Calculated properties

At the r2SCAN+D3(BJ) level, a freestanding sheet of Ga1 Se1 Te1 Tl1 (space group #160) (3-layer) (remark: doubtful: the gap is so narrow that the bands may be crossed or inverted) shows a calculated smallest direct gap of 0.411 eV.
At the LAK level, NbP (niobium phosphide) (space group #109) shows a volume of 16.3 Å³/atom.
At the PBE+D3(BJ) level, a freestanding sheet of rhombohedral antimony triselenide (2-layer) shows a cleavage energy of 0.42 J/m2.
At the r²SCAN level, Ge1 Si10 Sn1 (space group #8) shows a lattice constant a of 6.795 Å, a lattice constant b of 11.76 Å and a lattice constant c of 6.795 Å.